## 8H-SiC, -1.5% uniaxial strain along [1-100]
r2SCAN+D3(BJ)-ATM results
ΔE vs. the undeformed cell: 3.653 meV per atom
σ_uniaxial (tensile > 0): -7.626 GPa

## In2SnBi2 (C2/m), +1% biaxial strain in the (100) plane, other dimensions held
PET-MAD-S 1.6 (machine-learned potential) results
remark: doubtful: it relaxed to a cell whose proportions differ from the given one's by over 8%
ΔE vs. the undeformed cell: 1.403 meV per atom
avg. in-plane stress (+ = tension): 0.740 GPa

## LaLuCu2O2Se2 (P4mm), -1.6% uniaxial strain along [100]
r2SCAN+D4 results
ΔE vs. the undeformed cell: 2.015 meV per atom
σ_uniaxial (tensile > 0): -2.408 GPa

## In2AlGaAs2Sb2 (Pm), -1.5% biaxial strain in the (001) plane
PBEsol results
ΔE vs. the undeformed cell: 3.951 meV per atom
avg. in-plane stress (+ = tension): -1.495 GPa